Computed values

Calculations on Al$_2$BN$_3$ [No. 186] (at p = 8 GPa) with DFT-r2SCAN yield a volume of 9 Å³ per atom.

With DFT-PBEsol, we obtain for Ca2TiVO6 [P4/mmm] a volume of 11 Å³ per atom.

Calculations on mercury sulfide [No. 194] with LDA (VWN) yield a density of states within about 0.2 eV of the Fermi level of 0.248 states/eV per atom and a mean Fermi velocity of 4.370 10⁵ m/s.

With PET-OMat-S (machine-learned potential), we obtain for ordered PtGe$_{0.5}$Si$_{0.5}$ [No. 31] a formation energy of -0.6 eV per atom.

Calculations on AgAl [No. 187] (under uniaxial strain of +2.4% in the [0001] direction) with SevenNet-0 (machine-learned potential) yield a lowest optical phonon at the zone centre (negative if imaginary) of 99.87 cm⁻¹.

With revPBE, we obtain for HfSnN2F2 [P-4m2] a formation energy of -1.6 eV per atom.

With DFT-PBE, we obtain for Sc$_2$AlN$_3$ [No. 146] (at the lattice parameters of Ga$_2$AlN$_3$) a lowest optical phonon at the zone centre (negative if imaginary) of 99.07 cm⁻¹, a mean electronic relative permittivity of 6.134, a long-wavelength refractive index (mean over directions) of 2.477 and a birefringence (extraordinary less ordinary index) of 0.038.

Calculations on ordered Hf$_{0.25}$Zr$_{0.5}$Ti$_{0.25}$O$_2$ [No. 6] ((001) plane strained biaxially by +3%, remaining dimensions unchanged) with DFT-PBEsol yield a mean distance to the nearest neighbour of 1.969 Å, a shortest distance from Ti to its first shell of neighbours of 1.836 Å and a longest distance from Ti to its first shell of neighbours of 2.076 Å.